{"formula": "amorphous HfO2 with 6.7 OH per nm²", "case": "surface O atom (bonded to Hf, and to Hf of the adsorbate; 0.3 Å below the adsorbate-free surface's top heavy atom) beside the adsorbed product of the step O-H* + O-HfCl3* → (O)2HfCl2* + HCl (earlier: HfCl4 binds at O-H and loses Cl as HCl), coverage 0.84 per nm²", "xc": "PBEsol ΔSCF on r2SCAN+rVV10 geometries", "remark": "its lab check passed, but had no case like this; one small patch, and a learned potential made the glass; the product may have lower forms", "core-level O 1s binding energy (from the vacuum level of the adsorbate-free surface, calibrated to one measured line) [eV]": 534.27, "core-level O 1s binding-energy shift (relative to the substrate's own line) [eV]": -0.24}